Calculated properties

A neutral As interstitial (As(i)) in monoclinic As3 Ga6 N1 P2 in C2, monoclinic (36 atoms per supercell) was studied in HSE06 (remark: doubtful), where its net spin magnetic moment per cell equals 1 μB.
Cr substituting for Si in MgSiO3 post-perovskite in Cmcm (8.33% Cr) was studied in PBEsol, where its net spin magnetic moment per cell equals 2 μB and its highest spin moment of any atom equals 1.725 μB.
Substitutional Al on the Si site (Al(Si)) in rhombohedral Ni1 Rh4 Si2 in R-3m, rhombohedral (substituted fraction x = 1/8) was studied in HSEsol (remark: doubtful), where its net spin magnetic moment per cell equals 6.938 μB and its highest spin moment of any atom equals 1.276 μB.
Substitutional P on the O site (P(O)) (site 2 of 2) in monoclinic Ca1 O6 Sr5 in C2/m, monoclinic (substituted fraction x = 1/24) was studied in r2SCAN+D3(BJ), where its net spin magnetic moment per cell equals 1 μB and its highest spin moment of any atom equals 0.571 μB.
Substitutional Fe on the Sn site (Fe(Sn)) in monoclinic ordered Sn0.25Ge0.25Si0.5O2 in P2, monoclinic (substituted fraction x = 1/4) was studied in SCAN+rVV10, where its net spin magnetic moment per cell equals 4.001 μB and its highest spin moment of any atom equals 3.283 μB.
Within r2SCAN+rVV10, substitutional Cr on the Bi site (Cr(Bi)) in hexagonal Bi2 O9 Si3 in P63/m, hexagonal (substituted fraction x = 1/4) is found to have a net spin magnetic moment per cell of 3 μB and a highest spin moment of any atom of 2.825 μB.
Within r²SCAN, Ga substituting for Ge (6-fold site) in titanite-type CaGe2O5 in C2/c (1 in 8) is found to have a net spin magnetic moment per cell of 1 μB and a highest spin moment of any atom of 0.295 μB.
A neutral Cu-on-As antisite defect (Cu(As)) in tetragonal As1 Cu1 O4 in I-4, tetragonal (24 atoms per supercell) was studied in PBEsol, where its net spin magnetic moment per cell equals 4 μB and its highest spin moment of any atom equals 0.832 μB.